Computed values

With r2SCAN+rVV10, we obtain for a surface O atom (bonded to H and Ga, and to Hf of the adsorbate; donating an H bond to O; level with the adsorbate-free surface's top heavy atom) beside reacted Hf(NMe2)4 (split into C6H18HfN3 (on O) and C2H7N (with H from the slab, with no bond to the surface)) on GaN(10-10), with one OH on each top Ga and one H on each top N (coverage 1.01 per nm²) (remark: other products may be lower) a bond length d(O-H) of 0.97 Å, a bond length d(O-Ga) of 1.85 Å, an O(surface)-Hf(adsorbate) bond distance of 2.39 Å and a H···O hydrogen-bond length (as donor) of 2.29 Å.
With r2SCAN+rVV10, we obtain for an O atom (bonded to H and C; donating an H bond to O) of intact adsorbed acetylacetone (enol) on bare Pd(111) (coverage 0.95 per nm²) a bond length d(O-H) of 1.00 Å, a bond length d(O-C) of 1.34 Å, a H···O hydrogen-bond length (as donor) of 1.66 Å and a vertical position with respect to the top non-H surface atom prior to adsorption of 2.6 Å.
With r2SCAN+rVV10, we obtain for a surface O atom (bonded to H and 2 Al, and to Al of the adsorbate; donating 2 H bonds to O; 0.2 Å above the adsorbate-free surface's top heavy atom) beside intact adsorbed Al(NMe2)3 on hydroxylated alpha-phase Al₂O₃ (0001) with 15.3 × 10¹⁴ bridging OH groups per cm² (θ = 0.73 nm⁻²) a bond length d(O-H) of 0.99 Å, a d_min(O–Al) of 1.91 Å, a distance from O to its farthest bonded Al neighbor of 2.26 Å, an O(surface)-Al(adsorbate) bond distance of 1.89 Å and a shortest H···acceptor distance for H-bonds donated to O of 1.96 Å.
With r2SCAN+rVV10, we obtain for an O atom (bonded to H and C) of intact adsorbed HCOOH on clean In₀.₅Ga₀.₅As(110) slab (θ = 0.69 nm⁻²) (remark: the alloy is an ordered stand-in) a bond length d(O-H) of 1.00 Å, a bond length d(O-C) of 1.30 Å and a vertical position with respect to the top non-H surface atom prior to adsorption of 2.3 Å.